First-principles data

EuGaGe (P-3m1) by DFT (r2SCAN) → elastic shear modulus 45 GPa, Young's modulus E 106 GPa
manganese(II) orthovanadate (#12) by r²SCAN+U → magnetic moment 1.15 μ_B/atom
PbTh₂O₄F₂ (#164) by hybrid DFT (HSE06) → theoretical minimum direct band gap 5.25 eV
Ti₂H₃ (#115) by DFT-PBEsol → calculated density 4.04 g/cc, N(EF) 0.42 per eV per atom